Q: What does r2SCAN give for the (10-10) surface of Sc4GeN3 (P63/mmc)?
A: The workfunction is 2.81 eV.

Q: What does r2SCAN give for the (001) facet of tetragonal HfTiSb (I4/mmm)?
A: The workfunction is 3.24 eV.

Q: What does r2SCAN give for the (131) surface of Zr5TaC6 (C2/m)?
A: The workfunction is 3.67 eV.

Task: estimate the r2SCAN result for the (201) surface of PtInGe (P4/nmm).
Answer: workfunction 4.47 eV